Simulation summary

At the r²SCAN level, antipolar orthorhombic (Pbca) Hf0.25Zr0.75O2 with Gd on 12.5% of the cation sites and compensating vacancies on 3.12% of the O sites (stress-free, one quasi-random Zr21Hf7Gd4O62 cell) (remark: not checked against measurements; the polar phase is strongly distorted; a more distorted form of the stress-free polar phase is lower) shows an energy relative to the polar orthorhombic Pca2_1 phase of -22.0 meV per formula unit.
At the LDA level, the P21/c monoclinic phase of Hf0.75Zr0.25O2 with Gd dopants at 12.5% of cation sites and charge-neutralizing O vacancies at 3.12% of sites (no applied stress, one SQS realization with cell contents Hf21Zr7Gd4O62) (remark: not checked against measurements) shows an energy relative to the polar orthorhombic Pca2_1 phase of -14.6 meV per formula unit.
According to r²SCAN, Hf0.5Zr0.5O2 in the antipolar Pbca phase with Si substituting on 3.12% of cation sites and uncompensated V_O on 3.12% of O sites (no applied stress, one SQS realization with cell contents Zr16Hf15SiO62) (remark: not checked against measurements; an electronic state is unsure) has an energy relative to the polar orthorhombic Pca2_1 phase of 1.3 meV per formula unit.
At the PBEsol level, antipolar orthorhombic (Pbca) Hf0.5Zr0.5O2 with Sr on 6.25% of the cation sites and Nb on 12.5% of the cation sites (stress-free, one quasi-random Hf13Zr13Nb4Sr2O64 cell) (remark: not checked against measurements) shows an energy relative to the polar orthorhombic Pca2_1 phase of -13.0 meV per formula unit.
According to r2SCAN+rVV10, the antipolar Pbca polymorph of Hf0.5Zr0.5O2 containing 6.25% aluminum in its cation sublattice and 3.12% fluorine in its anion sublattice (no applied stress, one SQS realization with cell contents Hf15Zr15Al2O62F2) (remark: not checked against measurements) has an energy relative to the polar orthorhombic Pca2_1 phase of -0.9 meV per formula unit.
At the PBEsol level, antipolar orthorhombic (Pbca) ZrO2 with Tm on 6.25% of the cation sites and compensating vacancies on 1.56% of the O sites (stress-free, one quasi-random Zr30Tm2O63 cell) (remark: not checked against measurements) shows an energy relative to the polar orthorhombic Pca2_1 phase of -7.1 meV per formula unit.
At the r2SCAN+rVV10 level, S-doped monoclinic Hf0.5Zr0.5O2 (P21/c) with S on 6.25% of anion sites (no applied stress, one SQS realization with cell contents Hf16Zr16O60S4) (remark: not checked against measurements) shows an energy relative to the polar orthorhombic Pca2_1 phase of -58.5 meV per formula unit.
At the r²SCAN level, antipolar orthorhombic (Pbca) HfO2 with Se on 1.56% of the anion sites (stress-free, Hf32O63Se cell) (remark: not checked against measurements) shows an energy relative to the polar orthorhombic Pca2_1 phase of -17.8 meV per formula unit.
According to r2SCAN+rVV10, substoichiometric antipolar Pbca Hf0.75Zr0.25O2 missing 6.25% of its oxygen atoms, with the vacancies uncompensated (no applied stress, one SQS realization with cell contents Hf24Zr8O60) (remark: not checked against measurements) has an energy relative to the polar orthorhombic Pca2_1 phase of -19.2 meV per formula unit.
At the r²SCAN level, Ho:HfO2 in the antipolar Pbca phase, 18.8 cation% Ho, with compensating V_O on 4.69% of O sites (no applied stress, one SQS realization with cell contents Hf26Ho6O61) (remark: not checked against measurements; the polar phase is strongly distorted; a more distorted form of the stress-free antipolar phase is lower) shows an energy relative to the polar orthorhombic Pca2_1 phase of 1.1 meV per formula unit.
According to LDA, Si,Ce:HfO2, orthorhombic Pbcn, 3.12% Si + 3.12% Ce on cation sites (no applied stress, one SQS realization with cell contents Hf30SiCeO64) (remark: not checked against measurements) has an energy relative to the polar orthorhombic Pca2_1 phase of 98.2 meV per formula unit.
At the r²SCAN level, antipolar orthorhombic (Pbca) ZrO2 with Ta on 6.25% of the cation sites and N on 3.12% of the anion sites (stress-free, one quasi-random Zr30Ta2O62N2 cell) (remark: not checked against measurements) shows an energy relative to the polar orthorhombic Pca2_1 phase of -7.3 meV per formula unit.
At the LDA level, Y,P co-doped antipolar orthorhombic Pbca HfO2 with 6.25% Y and 6.25% P on the cation sites (no applied stress, one SQS realization with cell contents Hf28Y2P2O64) (remark: not checked against measurements) shows an energy relative to the polar orthorhombic Pca2_1 phase of 9.2 meV per formula unit.
At the HSE06 on r2SCAN+rVV10 geometries level, monoclinic ZrO2:Al (P21/c), 12.5% cation-site substitution, compensating V_O on 3.12% of the O sites, dopants clustered on neighbouring sites (Zr28Al4O62 supercell, cell shape and volume relaxed to zero stress) (remark: not checked against measurements) shows an energy relative to the polar orthorhombic Pca2_1 phase of -49.5 meV per formula unit.
At the PBEsol level, nonpolar orthorhombic Pbcn HfO2 co-doped with 3.12 cat.% Al and 3.12 cat.% Y and charge-compensated by vacancies on 1.56% of the oxygen sites (no applied stress, one SQS realization with cell contents Hf30AlYO63) (remark: not checked against measurements) shows an energy relative to the polar orthorhombic Pca2_1 phase of 59.8 meV per formula unit.
According to r2SCAN+rVV10, La,V co-doped antipolar orthorhombic Pbca ZrO2 with 9.38% La and 9.38% V on the cation sites (no applied stress, one SQS realization with cell contents Zr26La3V3O64) (remark: not checked against measurements; the polar phase is strongly distorted) has an energy relative to the polar orthorhombic Pca2_1 phase of 33.0 meV per formula unit.
At the LDA level, La,Si-codoped t-HfO2 (P42/nmc) with 12.5% La and 6.25% Si on the cation sublattice and 3.12% of O sites vacant for charge compensation (no applied stress, one SQS realization with cell contents Hf26La4Si2O62) (remark: the same calculation in r2SCAN+rVV10 missed its lab check; the tetragonal cell is distorted, and is tetragonal only on average) shows an energy relative to the polar orthorhombic Pca2_1 phase of -57.2 meV per formula unit.
According to r2SCAN+rVV10, monoclinic (P21/c) Hf0.75Zr0.25O2 with Mg on 6.25% of the cation sites and compensating vacancies on 3.12% of the O sites (stress-free, one quasi-random Hf23Zr7Mg2O62 cell) (remark: not checked against measurements) has an energy relative to the polar orthorhombic Pca2_1 phase of -44.8 meV per formula unit.
At the r²SCAN level, antipolar orthorhombic (Pbca) HfO2 with La on 12.5% of the cation sites and compensating vacancies on 3.12% of the O sites, with the dopants filling adjacent cation planes in turn, normal to the polar phase's a axis (Hf28La4O62 supercell, cell shape and volume relaxed to zero stress) (remark: not checked against measurements) shows an energy relative to the polar orthorhombic Pca2_1 phase of -22.9 meV per formula unit.